Calculated properties

Formula & System & Theory & Remark & Thermodynamically stable charge state for EF at the Si₀.₅Ge₀.₅ valence band maximum [e] & Charge state with the lowest formation energy for EF at the CBM of Si₀.₅Ge₀.₅ [e] \\
\hline
a Ge vacancy with added 2 H near the interface of pseudomorphic Si0.5Ge0.5 on Si(001) & 3.5 Å into the Si0.5Ge0.5 from interface 1 & TASK & one site in one model; shallow levels aren't counted & 0.00 & -2 \\